Calculated properties

compound & symmetry & case & functional & remark & result \\
\hline
triclinic V$_3$S$_5$ & P1 & neutral $\mathrm{Vac_{S}}$ defect (site 1 of 10), 32-atom cell & r2SCAN meta-GGA & doubtful: the average over energy may be far from the value at the Fermi level itself, and can even change the other way & density of states within about 0.4 eV of the Fermi level 0.367 states/eV per atom; spin polarisation near the Fermi level 26.23 % \\
cubic MgYIr$_4$ & F$\bar{4}$3m & $\mathrm{Pt_{Ir}}$ defect, 25% Pt & r2SCAN meta-GGA & - & density of states within about 0.4 eV of the Fermi level 0.701 states/eV per atom \\